Simulation summary

formula  space group  functional  computed band-gap energy [eV]
NbNiGa  #216  PBE0-1/3  0.97